First-principles data

Tl2CaF4 (I4/mmm) by GGA-PBEsol -> E_form -2.6 eV per atom
ordered NbSi0.75Ge0.25Te (I-42m) by r²SCAN+D3(BJ) -> E_form -0.5 eV per atom